{"formula": "Ca5Cd4Al", "sg": "P4/mmm, No. 123", "xc": "PET-OMAD-S (machine-learned potential)", "stiffness matrix element C44 [GPa]": 32.75, "ν_VRH": 0.270, "longitudinal wave velocity of the polycrystalline aggregate [km/s]": 3.853, "v_t (polycrystal) [km/s]": 2.164, "Debye temperature Θ_D from the average sound velocity [K]": 240.9}
{"formula": "Hf2Zr2Al3", "sg": "P6/mmm", "xc": "MACE-MPA-0 (machine-learned potential)", "stiffness matrix element C44 [GPa]": 40.03, "ν_VRH": 0.298, "longitudinal wave velocity of the polycrystalline aggregate [km/s]": 4.855, "v_t (polycrystal) [km/s]": 2.604, "Debye temperature Θ_D from the average sound velocity [K]": 322.2}
{"formula": "SrAl2", "sg": "P6/mmm, No. 191", "xc": "PET-OMAD-S (machine-learned potential)", "remark": "doubtful: it relaxed to a cell whose proportions differ from the given one's by over 8%", "stiffness matrix element C44 [GPa]": 30.87, "ν_VRH": 0.203, "longitudinal wave velocity of the polycrystalline aggregate [km/s]": 4.712, "v_t (polycrystal) [km/s]": 2.877, "Debye temperature Θ_D from the average sound velocity [K]": 317.1}
{"formula": "AuCu2InSn4", "sg": "P-3m1, No. 164", "xc": "MACE-MPA-0 (machine-learned potential)", "stiffness matrix element C44 [GPa]": 20.11, "ν_VRH": 0.375, "longitudinal wave velocity of the polycrystalline aggregate [km/s]": 3.061, "v_t (polycrystal) [km/s]": 1.369, "Debye temperature Θ_D from the average sound velocity [K]": 161.8}
{"formula": "SrBa3Au4", "sg": "P3m1, No. 156", "xc": "PET-OMAD-S (machine-learned potential)", "stiffness matrix element C44 [GPa]": 2.38, "ν_VRH": 0.377, "longitudinal wave velocity of the polycrystalline aggregate [km/s]": 2.086, "v_t (polycrystal) [km/s]": 0.928, "Debye temperature Θ_D from the average sound velocity [K]": 92.98}
{"formula": "Cs2NaMnH6", "sg": "P-3m1, No. 164", "xc": "PBEsol", "stiffness matrix element C44 [GPa]": 3.62, "largest on-site spin moment [μB]": 2.073, "ν_VRH": 0.244, "longitudinal wave velocity of the polycrystalline aggregate [km/s]": 2.623, "v_t (polycrystal) [km/s]": 1.526, "Debye temperature Θ_D from the average sound velocity [K]": 190.7}
{"formula": "AgNaIn2Te4", "sg": "I-4", "xc": "PET-OMat-S+D3(BJ) (machine-learned potential)", "stiffness matrix element C44 [GPa]": 6.26, "ν_VRH": 0.428, "longitudinal wave velocity of the polycrystalline aggregate [km/s]": 2.735, "v_t (polycrystal) [km/s]": 0.969, "Debye temperature Θ_D from the average sound velocity [K]": 99.81}
{"formula": "PdHgF6", "sg": "R-3, No. 148", "xc": "SevenNet-l3i5+D3(BJ) (machine-learned potential)", "stiffness matrix element C44 [GPa]": 17.16, "ν_VRH": 0.352, "longitudinal wave velocity of the polycrystalline aggregate [km/s]": 2.809, "v_t (polycrystal) [km/s]": 1.342, "Debye temperature Θ_D from the average sound velocity [K]": 185.1}